Simulation summary

Calculations on LuScO4 (Cm) with PBEsol yield a mean Sc-site bond distance (CN = 7) of 2.185 Å.
Calculations on Al4CoPtRh2 (R-3m, rhombohedral) with PBEsol yield a mean atomic volume of 13.0 Å3/atom.